[LAK with a full core hole on r2SCAN geometries] non-crystalline Ga-Zn oxide of metal composition Ga:Zn = 5:1, O atom (neighbours Ga at 1.79 Å (which has 4 O), Zn at 1.94 Å (5 O), Ga at 1.97 Å (6 O)), sample 3, generated by quenching, no defect introduced, smeared by 1 eV, energy axis anchored to the peak position measured for ZnO (remark: not checked against measurements; a learned potential made the glass): σ_peak (O K-edge absorption, 1st of 5 peaks) = 1.07 Mb, cross section at the 2nd of 5 maxima in the O K-edge NEXAFS = 0.82 Mb, σ_abs at the 3rd of 5 O K-edge peaks = 0.58 Mb, oxygen K-edge X-ray absorption cross section at peak 4 of 5 = 0.50 Mb, oxygen K-edge X-ray absorption cross section at peak 5 of 5 = 0.45 Mb
[r2SCAN with half a core hole] non-crystalline In-Ga oxide of metal composition In:Ga = 3:1, O atom (neighbours Ga at 1.85 Å (which has 4 O), In at 2.10 Å (6 O), In at 2.24 Å (6 O)), sample 5, generated by quenching, no defect introduced, smeared by 1 eV, energy axis anchored to the peak position measured for ZnO (remark: not checked against measurements; a learned potential made the glass): σ_peak (O K-edge absorption, 1st of 4 peaks) = 1.22 Mb, cross section at the 2nd of 4 maxima in the O K-edge NEXAFS = 0.92 Mb, σ_abs at the 3rd of 4 O K-edge peaks = 0.76 Mb, oxygen K-edge X-ray absorption cross section at peak 4 of 4 = 0.36 Mb
[r2SCAN with a full core hole] non-crystalline In-Ga oxide of metal composition In:Ga = 2:1, O atom (neighbours Ga at 1.85 Å (which has 4 O), In at 2.19 Å (5 O), In at 2.20 Å (6 O), In at 2.39 Å (6 O); 2.52 Å from the defect) at an O vacancy (charge +2; the missing O was bonded to 3 In; nearest metals In at 1.8 Å, In at 2.1 Å, In at 2.5 Å, In at 3.3 Å and Ga at 3.3 Å), broadened by 1 eV, energy scale aligned to the experimental peak of ZnO (remark: not checked against measurements; a learned potential made the glass; includes a lasting rearrangement of the glass): σ_peak (O K-edge absorption, 1st of 3 peaks) = 1.30 Mb, cross section at the 2nd of 3 maxima in the O K-edge NEXAFS = 0.75 Mb, σ_abs at the 3rd of 3 O K-edge peaks = 0.62 Mb
[LAK with a full core hole on r2SCAN geometries] amorphous oxide with a metal composition of In:Ga:Zn = 3:2:1, O atom (neighbours Ga at 1.96 Å (which has 5 O), In at 2.02 Å (5 O), In at 2.09 Å (6 O)), sample 1, generated by quenching, no defect introduced, smeared by 1 eV, energy axis anchored to the peak position measured for ZnO (remark: not checked against measurements; a learned potential made the glass): σ_peak (O K-edge absorption, 1st of 3 peaks) = 0.70 Mb, cross section at the 2nd of 3 maxima in the O K-edge NEXAFS = 0.72 Mb, σ_abs at the 3rd of 3 O K-edge peaks = 0.79 Mb